Calculated properties

Task: estimate the r2SCAN+rVV10 result for the reaction N-H* + Y(MeCp)3 → N-Y(MeCp)2* + MeCpH (first ligand exchange) on β-Si3N4(0001) with respective NH2 and NH surface densities of 6.0 and 6.0 nm⁻² (1.50 nm² cell).
Answer: highest occupied level of the slab (before the step, relative to vacuum) -4.24 eV, lowest unoccupied level of the slab (before the step, relative to vacuum) -0.54 eV, change in the cell's outward dipole (at the transition state, from the surface before the step) 0.01 e Å and Hirshfeld charge of the reacting N atom (at the transition state) -0.37 e

Q: What does r2SCAN+rVV10 give for the reaction Zr-O-H* + TiCl4 → Zr-O-TiCl3* + HCl (next cycle's ligand exchange; following O-H* + ZrCl4 → O-ZrCl3* + HCl and then O-ZrCl3* + H2O → O-ZrCl2(OH)* + HCl and then O-ZrCl2(OH)* + H2O → O-ZrCl(OH)2* + HCl and then O-ZrCl(OH)2* + H2O → O-Zr(OH)3* + HCl; the grafted Zr is bonded to one O and one OH of the surface) on α-cristobalite SiO2(101) with 4.9 single silanols per nm² (1.63 nm² cell)?
A: The highest occupied level of the slab (before the step, relative to vacuum) is -7.67 eV and the lowest unoccupied level of the slab (before the step, relative to vacuum) is -1.26 eV.

Task: estimate the r2SCAN+rVV10 result for the etch step (*Si)2(*SiF)Si• + SF4(g) → (*Si)2(*SiF)SiF + SF3(g) (the dangling bond taking F from SF4) on Si(100)-(2×1), with one F on each dimer atom (1.18 nm² cell) (remark: its k-points omit Γ, so the gap may be too wide).
Answer: highest occupied level of the slab (before the step, relative to vacuum) -6.46 eV and lowest unoccupied level of the slab (before the step, relative to vacuum) -5.38 eV

Task: estimate the r2SCAN+rVV10 result for the etch step XeF2(g) → F (on 1 C) + XeF (on 1 C) (XeF2 breaking its Xe-F bond) on bare diamond(100), with symmetric dimers (2×1) (1.01 nm² cell) (remark: its k-points omit Γ, so the gap may be too wide; r2SCAN+rVV10's magnetism here may be an artefact).
Answer: highest occupied level of the slab (before the step, relative to vacuum) -5.95 eV and lowest unoccupied level of the slab (before the step, relative to vacuum) -4.12 eV

Q: What does r2SCAN+rVV10 give for the reaction O-H* + Sn(NMe2)4 → O-Sn(NMe2)3* + HNMe2 (first ligand exchange) on hydroxylated m-ZrO2(-111) with 4.5 bridging OH per nm² (1.33 nm² cell)?
A: The highest occupied level of the slab (after the step, with any gaseous product gone, relative to vacuum) is -5.18 eV, the lowest unoccupied level of the slab (after the step, with any gaseous product gone, relative to vacuum) is -1.85 eV and the change in the cell's outward dipole (after the step, with any gaseous product gone, from the surface before the step) is 0.45 e Å.

Task: estimate the r2SCAN+rVV10 result for the reaction OH* + AcOH → OAc* + H2O (surface group's replacement) on amorphous InGaZnO4 with 6.9 × 10¹⁴ OH groups/cm² (1.16 nm² cell) (remark: one patch of a glass that a learned potential made).
Answer: highest occupied level of the slab (after the step, with any gaseous product gone, relative to vacuum) -5.63 eV, lowest unoccupied level of the slab (after the step, with any gaseous product gone, relative to vacuum) -3.80 eV and change in the cell's outward dipole (after the step, with any gaseous product gone, from the surface before the step) 0.11 e Å

Task: estimate the r2SCAN+rVV10 result for the etch step (*Si)GeCl3 + Cl2(g) → *SiCl + GeCl4(g) (Cl2 breaking the last Ge-Si back bond; once the site has reacted with 2 Cl2) on Cl-terminated Si0.5Ge0.5(100)-(2×1) with one Cl per dimer atom (at the Ge that starts bonded to Cl at 2.18, Cl at 2.18, Cl at 2.19, Cl at 2.77 and Si at 2.53 Å, whose 2.53 Å bond breaks, 1.22 nm² cell) (remark: includes the strain of a crowded layer; its k-points omit Γ, so the gap may be too wide; may include the relief of strain in an etched pit; one random arrangement of the alloy).
Answer: highest occupied level of the slab (after the step, with any gaseous product gone, relative to vacuum) -6.30 eV and lowest unoccupied level of the slab (after the step, with any gaseous product gone, relative to vacuum) -4.78 eV

Task: estimate the r2SCAN+rVV10 result for the etch step *OH + *OH → *O + H2O(g) (H2O forming from OH and a neighbouring OH; once the site has reacted with 2 HBr) on bare anatase TiO2(101) (1.16 nm² cell) (remark: the initial surface may have a lower form).
Answer: highest occupied level of the slab (before the step, relative to vacuum) -7.52 eV and lowest unoccupied level of the slab (before the step, relative to vacuum) -5.54 eV